First-principles data

* CaMg3O8 (space group R-3, No. 148), substitutional strontium impurity at the magnesium site, on 1 of 12 sublattice sites: PET-OMAD-S+D3(BJ) (machine-learned potential) substitutional energy -0.1 eV
* Hf2S2SeTe (space group P3m1, No. 156), substitutional chlorine impurity at the tellurium site, on 1 of 4 sublattice sites: rev-vdW-DF2 (remark: doubtful: it includes the strain energy of another functional's geometry) substitutional energy -1.2 eV
* In3AlN4 (space group Cm, No. 8), substitutional silicon impurity at the nitrogen site (site 3 of 4), on 1 of 16 sublattice sites: DFT-r2SCAN (remark: doubtful: it includes the strain energy of another functional's geometry) substitutional energy 4.3 eV
* Co3NiSi8 (space group I4/mmm, No. 139), substitutional iron impurity at the nickel site, on 1 of 4 sublattice sites: SevenNet-0 (machine-learned potential) substitutional energy 0.0 eV
* Ga3AlAs4 (space group P-4m2, No. 115), substitutional iron impurity at the gallium site (site 2 of 2), biaxial ε_∥ = +1% on (001), doping level 1/12: DFT-PBEsol substitutional energy 2.0 eV
* Ti3CN2 (space group P-1, No. 2), substitutional arsenic impurity at the nitrogen site (site 3 of 3), on 1 of 12 sublattice sites: PET-MAD-S 1.6 (machine-learned potential) substitutional energy 4.8 eV
* SnSi3 (space group R3m), As substituting for Si (next to 3 Si and 1 Sn), under +3% of biaxial strain in the (0001) plane ({111} on the underlying cubic axes), 1 in 21: DFT (LDA) (remark: doubtful: it includes the strain energy of another functional's geometry) substitutional energy 0.1 eV
* WMoTe4 (space group P-6m2, No. 187), substitutional iron impurity at the tungsten site, on 1 of 4 sublattice sites: vdW-DF-cx (remark: doubtful: it includes the strain energy of another functional's geometry) substitutional energy 0.9 eV
* Zn3Al2SnO8 (space group Cm, No. 8), substitutional gallium impurity at the aluminum site (site 2 of 2), on 1 of 4 sublattice sites: DFT-PBEsol substitutional energy 2.8 eV
* Sc (space group Fm-3m), Ag substituting for Sc, 1 in 27: optB88-vdW (remark: doubtful: it includes the strain energy of another functional's geometry) substitutional energy -0.2 eV
* Zn3P2S8 (space group P-4n2, No. 118), substitutional aluminum impurity at the zinc site (site 2 of 2), on 1 of 6 sublattice sites: DFT-PBE substitutional energy 0.8 eV
* InAlPSb (space group Pmm2), Ge substituting for P, 1 in 8: DFT-PBE (remark: doubtful: it includes the strain energy of another functional's geometry) substitutional energy 1.1 eV